## In6 cluster on Ag(111), no reaction with the surface
r2SCAN+rVV10 results
remark: this method missed its lab check; a larger cell may hold a lower, longer shape
energy difference between heaped or upright and flat-lying structures (former minus latter): 0.77 eV

## hydroxylated anatase TiO2(001) surface (4.7 terminal OH/nm²), C atom (bonded to 3 H and S) of intact adsorbed MeSH, surface coverage 0.78 nm⁻²
r2SCAN+rVV10 results
remark: the real surface's full reconstruction is left out
C-H bond distance: 1.09 Å
C-S bond distance: 1.81 Å
height above the topmost non-hydrogen atom of the adsorbate-free surface: 1.6 Å

## m-HfO2, scandium on the hafnium site (Sc(Hf)), charge +1, spin 1, about C1 symmetry, nucleus: O with 3 Hf at 2.04 to 2.21 Å, 2.64 Å from the atom with the most spin
r2SCAN on HSE06 geometries results
remark: a lower, rearranged state exists; in a test radical the isotropic part was over 25% off the all-electron value
a_iso(¹⁷O): -9.91 MHz
anisotropic part b of the ¹⁷O hyperfine interaction (A∥ = a_iso + 2b): -7.57 MHz

## TaN (space group #187), vacancy-assisted potassium migration, Ta sublattice, paired with V_Ta, rich limits at the elemental references or the onset of spontaneous vacancy formation, other compounds not considered
RPBE on r2SCAN geometries results
remark: the same calculation in r2SCAN missed its lab check; a structure wasn't relaxed in its final electronic state; diffusion in real samples may be far faster
Ta-rich activation energy for diffusion via equilibrium vacancies: 5.75 eV
N-rich activation energy for diffusion via equilibrium vacancies: 3.86 eV

## W_n (n = 3) on an α-cristobalite SiO2(101) slab with 4.9 surface Si-H bonds per nm², most favorable lying-down configuration
r2SCAN+rVV10 results
minimum W-W interatomic distance in the cluster: 2.26 Å
shortest distance to a surface H atom: 2.04 Å
overall charge state of the cluster from Bader charge analysis: 0.13 e
μ_spin(cluster), Hirshfeld: 0.1 μB
cluster adhesion energy referenced to the unrelaxed gas-phase cluster in its supported shape (positive means bound): 0.94 eV

## a single Ni adatom on bare WC(0001), ending in W
RPBE results
remark: the same calculation in r2SCAN+rVV10 missed its lab check on barriers
ΔE_hop, easy direction: 0.420 eV

## polar Pca2₁ HfO2 with cation-site fractions of 6.25% La and 6.25% Nb, film orientation (001), biaxial strain -2%, one Hf28La2Nb2O64 SQS, switching path: uniform, via Pbcm, oxygen through the cation planes
HSE06 on r2SCAN+rVV10 geometries results
theoretical electronic band gap (at the transition state): 4.7 eV

## gas-phase oxidative addition RhCp(CO) + H2S → RhHCp(SH)(CO)
r2SCAN-D4//ωB97X-D3(BJ) results
remark: the same calculation in ωB97M-V missed its lab check on activation energies
enthalpy of the singlet transition state relative to the separated reactants at 298 K: -113.8 kJ mol⁻¹

## amorphous phase of In-Ga-Zn-O with 2:3:1 cation stoichiometry, In atom (bonded to 6 O; to 5 O without the defect; 2.71 Å from the defect) at interstitial H (charge +1; as a hydroxyl; nearest metals Ga at 2.6 Å, Zn at 2.6 Å, In at 2.7 Å, In at 2.7 Å and In at 2.7 Å)
r2SCAN meta-GGA results
remark: such values missed their lab check, which had only other elements; a learned potential made the glass; the structure isn't a minimum in HSE06; includes a lasting rearrangement of the glass
QCC C_Q for In-115: -167 MHz
quadrupolar asymmetry parameter ηQ: 0.68

## tetragonal perovskite TiBaO3, strontium on the barium site (Sr(Ba)), chemical potentials referenced to the elemental phases
rev-vdW-DF2 with HSE06 band edges results
remark: the perfect host is probably unstable at 0 K; not checked against measurements
formation energy for EF in the middle of the band gap: -0.05 eV
most stable charge state with the Fermi level at midgap: 0.00 e

## reaction IrCp(CO)2* → IrCp(CO)* + CO* on Ir(111) precovered with 1.9 (Cp) per nm², A = 1.61 nm²
harmonic transition-state theory on optB88-vdW//rev-vdW-DF2 results
remark: the same calculation in rev-vdW-DF2 missed its lab check on clean surfaces' barriers; the layer has a lower arrangement that the search missed; may be too fast, as any rise to the separated fragments isn't counted
log10 of the reactive sticking coefficient at 300 °C, neglecting site blocking by the layer: 0.0

## alpha-Al2O3 (space group R-3c), C on O's site next to Mg on Al's site, charge 0, spin 1/2, about C1 symmetry, nucleus: Al with 5 O at 1.79 to 2.06 Å and 1 C at 2.00 Å, 2.0 Å from the atom with the most spin
HSE06 hybrid DFT results
remark: the isotropic part lacks core polarization
²⁷Al isotropic hyperfine coupling constant: 14.9 MHz
axial part b of the aluminum-27 hyperfine interaction (A∥ = A_iso + 2b): 5.55 MHz

## Cl-doped cubic ZnS (F-43m) with 6.25% of the S sites substituted (1.6×10²¹ cm⁻³), periodic dopants in charge state q = 0, undoped lattice parameters from r2SCAN, w/o SOC
HSE06 on r2SCAN geometries results
remark: not checked against measurements; the sampled k-points may miss some valleys
Fermi level position above the CBM: 1.222 eV

## protonolysis reaction In(CH3)2(OH)(g) + H2O(g) → In(CH3)(OH)2(g) + CH4(g)
PW6B95-D3(BJ)//ωB97X-D3(BJ) results
remark: the same calculation in ωB97M-V missed its lab check on activation energies
enthalpy of the singlet transition state relative to the separated reactants at 298 K: 60.7 kJ mol⁻¹

## the reaction SiH2Cl2* → SiHCl2* + H* on Si-terminated tetragonal WSi2(112) precovered with 4.8 CH3 per nm², 1.24 nm² cell
r2SCAN+rVV10//rev-vdW-DF2 results
remark: the same calculation in rev-vdW-DF2 missed its lab check on clean surfaces' barriers; the surface itself rearranges; the layer rearranges into a higher form than its reference, and a lower one may exist; the saddle is mainly another motion than the bond's breaking
Ea of the reverse step, with the products adsorbed apart as the reference: 1.42 eV

## the reaction AlH(CH3)2* → AlH(CH3)* + CH3* on Al-terminated RuAl(100) precovered with 1.9 dmbd per nm², 1.61 nm² cell, dmbd: 2,3-dimethylbutadiene
RPBE//rev-vdW-DF2 results
remark: this method puts whole depositions too far uphill; the program warned about an electronic state
reaction energy at infinite separation of the adsorbed species: -0.15 eV